Calculated properties

Rb₂LiAuH₆ (#139), -1% [100] uniaxial strain
functional: HSE06
calculated VBM–CBM gap: 3.6 eV

CsZnAlP₂ (#12)
functional: r2SCAN
ρ_calc: 3.685 g/cm^3
average nearest-neighbor distance ⟨dNN⟩: 2.633 Å
lattice parameter a: 13.07 Å
unit cell dimension b: 3.995 Å
c lattice constant: 10.02 Å
angle β between the conventional lattice vectors a and c: 98.23 °